Calculated properties

We ran r²SCAN+D3(BJ)+SOC on a MgTiIrGa(110) slab (space group F$\bar{4}$3m) (10.9 Å film) and found that its electron work function is 4.02 eV.

We ran HSE06 on a CoPt$_{2}$Ni(11$\bar{2}$0) slab (space group R$\bar{3}$m) (5.3 Å film) and found that its electron work function is 4.63 eV.